DFT results

## RbYVCl6 (P-31c)
r2SCAN+U+rVV10 results
V<sub>zz</sub>(Rb): -2.73 ×10²¹ V/m²
Rb-site field-gradient asymmetry parameter: 0.00
magnitude of e²qQ/h at the Rb site: 8.82 MHz
highest NQR transition frequency for Rb: 4.41 MHz
V<sub>zz</sub>(Y): 1.27 ×10²¹ V/m²
Y-site field-gradient asymmetry parameter: 0.00

## Na2Cu7O2(SeO3)4Cl4 (P-1)
DFT-r2SCAN results
magnetization M: 0.10 Bohr magnetons per atom